| formula | symmetry | method | result |
|---|---|---|---|
| tetragonal As32 Ge13 Pb2 Si2 Zn15 | P-4, No. 81 | HSE | net magnetic moment 0.00 μB/atom |
| orthorhombic As2 Na2 Ti1 | Ibam, No. 72 | HSE | calculated band gap 0.71 eV |